Calculated properties

| compound | symmetry | system | method | remark | formation energy from the elements [eV per atom] |
|---|---|---|---|---|---|
| Ba3Sr2SnS6 | C2 | - | PBEsol | - | -1.86 |
| Zr3Ga7 | C2/m | - | WC | doubtful: it includes the strain energy of another functional's geometry | -0.57 |
| MnSnSe4 | C2/m | sheet, 1 layer | MACE-MPA-0 (machine-learned potential) | doubtful: it includes the strain energy of another functional's geometry | -0.38 |
| LaLuNi2Sn | Cmmm | - | MS0 | doubtful: it includes the strain energy of another functional's geometry | -0.53 |